Calculated properties

Calculations on KLaSn2O6 in P4/mmm with SevenNet-0 (machine-learned potential) yield a cell volume per atom of 13.8 Å³/atom.